First-principles data

## HfVO4, (110) film, about 7 Å thick ({100} on the underlying tetragonal axes), with Se for the outermost O
DFT-PBE results
DOS near EF (about ±0.2 eV): 0.399 states/eV per atom
spin polarization P close to the Fermi level: 71.83 %
largest single-site spin moment (m_max): 1.533 μ_B

## rhombohedral ordered ZnSe0.5Te0.5 in R3m, neutral tellurium monovacancy, under +0.5% of biaxial strain in the (0001) plane ({111} on the underlying cubic axes), 28-atom cell, from the pure elements
PET-MAD-S 1.6 (machine-learned potential) results
formation enthalpy: 3.0 eV

## (100)-oriented tetragonal BS4V surface in I-4, 12.6 Å film
DFT-PBEsol results
workfunction: 5.3 eV

## trigonal GaLiS2 in P3m1
DFT-PBEsol results
formation energy from the elements: -0.9 eV atom⁻¹